Calculated properties

formula	space group	case	method	remark	result
the reaction CH3CH* → CH3C* + H* on Si-terminated MnP-type RhSi(011) (axes b < a < c)	-	-	rev-vdW-DF2	this method missed its lab check	activation barrier from the adsorbed reactant 1.23 eV
a-In–Ga–Zn–O with cation ratio In:Ga:Zn = 1:2:1	-	O atom (bonded to 1 In, 2 Ga and 1 Zn; 3.71 Å from the defect) at an O vacancy holding one H (charge -1; as H on metal; the missing O was bonded to 1 In, 2 Ga and 1 Zn; nearest metals Ga at 1.8 Å, In at 2.0 Å, In at 2.2 Å, Zn at 2.5 Å and In at 3.2 Å)	r2SCAN meta-GGA	not checked against measurements; a learned potential made the glass; the structure isn't a minimum in HSE06; metals trap two of the electrons, and in HSE06 such forms are almost never as stable as charge +1; without the cell's charged background, about 0.2 eV higher per unit of positive charge; with the core hole its sign may differ	initial-state O 1s binding-energy shift (relative to its element's mean in the defect-free film) -0.08 eV; initial-state O 1s binding-energy shift (relative to the same atom without the defect) 0.02 eV
amorphous In-Ga-Zn oxide (In:Ga:Zn = 1:3:6)	-	Zn atom (bonded to 4 O at 1.92 to 2.13 Å), defect-free, quenched sample 4	LAK on r2SCAN geometries	such values missed their lab check; a learned potential made the glass	quadrupole coupling C_Q of ⁶⁷Zn 38.2 MHz
Cl-transfer step from adsorbed SiH$_2$Cl to the Mo(111) surface, SiH$_2$Cl* → SiH$_2$* + Cl*	-	-	harmonic transition-state theory on optB88-vdW//rev-vdW-DF2	the same calculation in rev-vdW-DF2 missed its lab check on barriers; no saddle was found on the path	log10 of the backward rate constant in s⁻¹ (300 °C, per site at unit coverages) 6.0
c-[CCH(O)CH$_2$CH$_2$CHCH]* + O* → c-[CCH(O)CH$_2$CHCHCH]* + OH* on Ru(10-11)	-	-	harmonic transition-state theory on optB88-vdW//rev-vdW-DF2	the same calculation in rev-vdW-DF2 missed its lab check on barriers	log10 of the forward rate constant in s⁻¹ (200 °C, per site at unit coverages) -1.1; log10 of the forward rate constant in s⁻¹ (300 °C, per site at unit coverages) 1.5; log10 of the forward rate constant in s⁻¹ (400 °C, per site at unit coverages) 3.2; log10 of the backward rate constant in s⁻¹ (300 °C, per site at unit coverages) 2.5
gaseous Ge(GeH3)Cl3	-	name: trichloro(germyl)germane	PBE0-D3(BJ)//ωB97X-D3(BJ)	-	vertical ionization energy 10.35 eV
β-Si3N4(0001) with 6.0 OH and 6.0 NH per nm², carrying the product of Mo(CO)6 → Mo(CO)5* + CO	-	H2 adsorbed, 1.50 nm² cell, gas at 10 Pa	transition-state theory on rev-vdW-DF2//r2SCAN+rVV10	not checked against measurements; the slab has a lower form	log10 of the equilibrium fractional coverage by the intact molecule, ignoring reactions (250 °C) -8.0
monoclinic hafnium(IV) oxide	-	substitutional Pd on the Hf site (Pd$_{\mathrm{Hf}}$), net spin 1 μB at charge -3 and 0 μB at charge -4	r2SCAN meta-GGA	it has rearranged away from the named sites; a lower electronic state was found; such values missed their lab check	relaxation energy (charge -3, from the geometry of charge -4) 1.82 eV; relaxation energy (charge -4, from the geometry of charge -3) 1.64 eV
bare a-InGaZnO$_4$	-	F atom (in CF; bonded to C) of reacted CF2 (split into CF (on Ga and O) and F (on Ga and Zn)), coverage 0.86 per nm²	r2SCAN ΔSCF on r2SCAN+rVV10 geometries	not checked against measurements; one small patch, and a learned potential made the glass; other products may be lower; less sure, as electrons probably drifted into a level that the hole pulls down	core-level F 1s binding-energy shift (relative to F bonded to C in gaseous CF2) -1.44 eV; final-state (screening) part of the F 1s shift (relative to F bonded to C in gaseous CF2) -1.87 eV
a-In–Ga–Zn–O with cation ratio In:Ga:Zn = 4:2:3	-	O atom (neighbours Zn at 1.93 Å (which has 4 O), Zn at 2.01 Å (4 O), In at 2.17 Å (6 O), In at 2.24 Å (6 O)), defect-free, quenched sample 1, 1 eV broadening, energy scale calibrated to ZnO's measured peak	r2SCAN with a full core hole	such values missed their lab check; a learned potential made the glass	onset of the O K-edge absorption (where the cross-section reaches 0.25 Mb) 531.97 eV; centroid of the O K-edge absorption (over 528 to 548 eV) 538.33 eV; peak energy of the O K-edge absorption (1st of 2 peaks) 534.3 eV; peak energy of the O K-edge absorption (2nd of 2 peaks) 536.4 eV
amorphous SiO2 with 4.1 OH per nm²	-	band of the antisymmetric N-C stretch of CH3 bonded to N (mixed with the rock of CH3 bonded to N; one mode per cell) at the reacting site after the step O-H* + O-Hf(C5H5)(NMe2)2* → (O)2Hf(C5H5)(NMe2)* + HNMe2 (earlier: HfCp(NMe2)3 binds at O-H and loses NMe2 as HNMe2), 1.5 nm² cell	rev-vdW-DF2	such values missed their lab check in r2SCAN+rVV10; one small patch, and a learned potential made the glass; the product may have lower forms	harmonic wavenumber 1111 cm-1
MgO(100)-supported Ni_2 cluster (bare support)	-	unreacted with the surface	rev-vdW-DF2	the same calculation in r2SCAN+rVV10 missed its lab check	energy of the heaped or upright form less the flat-lying form 0.25 eV
3C-carborundum	-	diffusion of Si-site Ge via Si vacancies, path: the lowest for long-range travel, charge 0	HSE06 hybrid DFT	not checked against measurements	migration barrier 5.32 eV; migration volume (positive if pressure raises the barrier) 11.1 Å³; slope of the migration barrier with tensile biaxial strain in the (001) plane (minimum over orientations) -341 meV/%; slope of the migration barrier with tensile biaxial strain in the (001) plane (maximum over orientations) 34 meV/%; slope of the migration barrier with tensile strain under uniaxial stress along [110] (minimum over orientations) -181 meV/%; slope of the migration barrier with tensile strain under uniaxial stress along [110] (maximum over orientations) 52 meV/%
wurtzite ZnO doped with 4.17% Cd on the cation sites	-	stress-free, one quasi-random Zn46Cd2O48 cell, single domain	r2SCAN+rVV10	not checked against measurements	elastic constant C11 206 GPa; elastic constant C12 132 GPa; elastic constant C13 118 GPa; elastic constant C33 216 GPa; elastic constant C44 35 GPa
gas-phase oxidative addition Rh(acac)(CO) + N2H4 → Rh(acac)(NH2)2(CO)	-	acac: acetylacetonate	transition-state theory with Eckart tunneling on PW6B95-D3(BJ)//ωB97X-D3(BJ)	the same calculation in ωB97M-V missed its lab check on rates; spin-contaminated; may be far slower at low pressure	log10 of the rate constant in cm³ molecule⁻¹ s⁻¹ (100 °C, high-pressure limit) -20.5; log10 of the rate constant in cm³ molecule⁻¹ s⁻¹ (200 °C, high-pressure limit) -19.2; log10 of the rate constant in cm³ molecule⁻¹ s⁻¹ (300 °C, high-pressure limit) -18.4; log10 of the rate constant in cm³ molecule⁻¹ s⁻¹ (400 °C, high-pressure limit) -17.7
an adatom of Pt on free-standing monolayer 2H-MoTe2	-	-	dielectric-dependent range-separated hybrid r2SCAN	-	most stable charge with Fermi level in mid gap 0.00 e; only stable charge 0.00 e
3-atom Mo nucleus on an Ir(111) substrate	-	lowest form found, unreacted with the surface	DFT (PBEsol)	the same calculation in r2SCAN+rVV10 missed its lab check	binding energy per atom against isolated adatoms (positive if bound) 0.38 eV; energy to detach one atom as an isolated adatom 1.18 eV; energy per atom relative to the bulk metal 0.90 eV; binding energy per atom against free atoms (positive if bound) 6.22 eV
ordered Hf$_{0.5}$Zr$_{0.5}$O$_2$	Pc	substitutional W on the Hf site (W$_{\mathrm{Hf}}$), net spin 0 μB at charge +2 and 1 μB at charge +1	HISS	such values missed their lab check	emission width at 0 K (electron capture at charge +2) 0.55 eV
a free-standing (011) film of 8 cation layers cut from monoclinic (P21/c) ZrO2	-	with 1 HCl taken up on each face per 38 Å² cell	r2SCAN+rVV10	not checked against measurements	mean bond length in cation layer 1 (counted from the surface, mean of both faces) 2.146 Å; mean bond length in cation layer 2 (counted from the surface, mean of both faces) 2.140 Å; mean bond length in cation layer 3 (counted from the surface, mean of both faces) 2.140 Å; mean bond length in cation layer 4 (counted from the surface, mean of both faces) 2.140 Å
the reaction Ti(CH3)2Cp2* → Ti(cyclo[CCHCHCHCH])(CH3)2(Cp)* + H* on Si-terminated C54-TiSi2(111) precovered with 17.6 Ti per nm²	-	1.82 nm² cell	harmonic transition-state theory on RPBE//rev-vdW-DF2	the program warned about an electronic state; the barrier may be too low, as DFT didn't follow the whole path; may be too fast, as any rise to the separated fragments isn't counted	log10 of the reaction probability per collision from the gas (300 °C) 0.0
gas-phase dissociation Cu(OH)(Me-amd) → Cu(Me-amd) + OH	-	Me-amd: N,N'-dimethylacetamidinato	PBE0-D3(BJ)//ωB97X-D3(BJ)	not checked against measurements	bond dissociation energy at 0 K 3.27 eV
clean Cu(111)	-	N atom (bonded to 2 H, and to 2 Cu of the surface) of intact adsorbed NH2, coverage 1.14 per nm²	PBEsol ΔSCF on r2SCAN+rVV10 geometries	not checked against measurements	core-level N 1s binding-energy shift (relative to N bonded to 3 H in gaseous NH3, after adding the adsorbate-free surface's work function) -2.94 eV
Si(110), with one H on each top Si atom	-	band of the Si-H stretch of SiH bonded to three Si (the lower in wavenumber of 2 such; one mode per cell) at the reacting site after the step Si-H* + SiMe3(NMe2) → Si-SiMe3* + HNMe2, 1.3 nm² cell	DFT (PBEsol)	not checked against measurements; the product may have lower forms	infrared intensity (per cell, field normal to the surface) 4.2 km/mol
the gas-phase ion-pair formation e⁻ + TaI3 → TaI2⁺ + I⁻ + e⁻	-	-	ωB97M-V//ωB97X-D3(BJ)	not checked against measurements; a ground state's spin is unsure	thermochemical threshold energy at 0 K 7.77 eV
polar orthorhombic (Pca21) ZrO2 with Y on 6.25% of the cation sites, compensating vacancies on 1.56% of the O sites and uncompensated vacancies on 3.12% of the O sites	-	stress-free, one quasi-random Zr30Y2O61 cell, uniform polarization reversal with oxygen crossing the cation planes, through Pbcm	r2SCAN meta-GGA	not checked against measurements	switching barrier 138.2 meV per formula unit; energy of the reversed state relative to the start, with the dopants left in place 20.4 meV per formula unit; spontaneous polarization (half the charge switched along c) 68.2 μC/cm²
amorphous In-Zn mixed oxide with a molar In-to-Zn ratio of 1:3	-	In atom (bonded to 5 O at 2.08 to 2.19 Å), defect-free, quenched sample 1	r2SCAN with semicore states	such values missed their lab check, which had only other elements; a learned potential made the glass	quadrupole coupling C_Q of ¹¹⁵In 270 MHz
dissociative attachment of a free electron to WH$_2$Cl$_3$ (gas phase, products WH$_2$Cl$_2$⁻ and Cl)	-	-	B2GP-PLYP-D3(BJ)//ωB97X-D3(BJ)	not checked against measurements; a structure keeps a stray imaginary mode	thermochemical threshold energy at 0 K 1.94 eV
zincblende cadmium monosulfide	F-43m	substitutional W on the Cd site (W$_{\mathrm{Cd}}$)	HSE06 hybrid DFT	-	distance from the W atom to its nearest neighbour, S (charge +1) 2.38 Å; displacement of the W atom from the lattice site (charge +1) 0.06 Å
amorphous In-Zn mixed oxide with a molar In-to-Zn ratio of 2:1	-	O atom (bonded to 2 In and 2 Zn; 2.85 Å from the defect) at interstitial H (charge -1; as a hydroxyl; nearest metals Zn at 2.6 Å, In at 2.7 Å, In at 2.8 Å, Zn at 2.9 Å and In at 3.1 Å)	r2SCAN meta-GGA	such values missed their lab check; a learned potential made the glass; it may ionize in a larger cell; metals trap two of the electrons, and in HSE06 such forms are almost never as stable as charge +1	quadrupole coupling C_Q of ¹⁷O 1.20 MHz; field-gradient asymmetry η 0.32
gas-phase dissociation BF3(thf)⁺ (in loosely held pieces) → BF3 + THF⁺	-	thf: tetrahydrofuran	ωB97M-V//ωB97X-D3(BJ)	not checked against measurements	dissociation energy at 0 K 0.17 eV
the Zr vacancy on Si/Zr-terminated CrB-type ZrSi(001)	-	ideal cut	PBEsol + transition-state theory with r2SCAN vibrations	the same calculation in r2SCAN missed its lab check on pure metals' adatoms; a lower path may exist; uses lower magnetic states in which it wasn't relaxed; this ideal face wouldn't be stable in equilibrium	log10 of the defect's own diffusion coefficient in cm²/s at 300 °C (across [100]) -36.1; log10 of the surface mass-transport diffusivity δD in cm³/s at 100 °C (across [100], stoichiometric crystal) -72.5; log10 of the surface mass-transport diffusivity δD in cm³/s at 300 °C (across [100], stoichiometric crystal) -50.0; log10 of the surface mass-transport diffusivity δD in cm³/s at 400 °C (across [100], stoichiometric crystal) -43.8
c-boron nitride	-	C–O complex (C$_{\mathrm{N}}$–O$_{\mathrm{N}}$), in its lowest form at each charge	r2SCAN meta-GGA	one charge would lose its carrier to a band; not checked against measurements	transition level above valence band (+1/0) -0.10 eV; pressure coefficient of the transition level's height above the valence band (+1/0) -1 meV/GPa; pressure coefficient of the transition level's depth below the conduction band (+1/0) 4 meV/GPa